DFT results

We ran MACE-MPA-0 (machine-learned potential) on Mg2SnPBr3 (P4/mmm) and found that its formation energy from the elements is -0.87 eV per atom. When a nanosheet of zirconium tin sulfide ZrSnS4 (P2/m, no. 10) (layer number N = 1) is calculated with MACE-MPA-0+D3(BJ) (machine-learned potential), the formation energy from the elements is -0.94 eV per atom. When AgCu2TeS3Cl (Cm, no. 8) is calculated with rSCAN (remark: doubtful: it includes the strain energy of another functional's geometry), the formation energy from the elements is -0.30 eV per atom. We ran PET-OMAD-S+D3(BJ) (machine-learned potential) on the sodium copper chloride NaCuCl2 (P3m1, no. 156) and found that its formation energy from the elements is -1.04 eV per atom. When Ti2BC (P21/m) is calculated with PBEsol, the formation energy from the elements is -0.82 eV per atom. We ran r2SCAN+D3(BJ)-ATM on a nanosheet of niobium molybdenum selenide NbMoSe4 (Cm, no. 8) (layer number N = 1) and found that its formation energy from the elements is -0.78 eV per atom. When In3Ga2P2As3 (R3m) is calculated with r2SCAN+D4 (remark: doubtful: it includes the strain energy of another functional's geometry), the formation energy from the elements is -0.36 eV per atom. When Janus SnSSe (P3m1, no. 156) is calculated with vdW-DF2 (remark: doubtful: it includes the strain energy of another functional's geometry), the formation energy from the elements is -0.24 eV per atom.